First-principles data

According to PBEsol, ordered LaP0.8Sb0.2 (space group C2/m, no. 12) (remark: without LO-TO splitting) has an ω_max(Γ) of 255 1/cm.

According to PET-MAD-S 1.6 (machine-learned potential), Ag1 Cu2 Mg1 (space group I4/mmm, no. 139) (remark: without LO-TO splitting) has an ω_max(Γ) of 279 1/cm.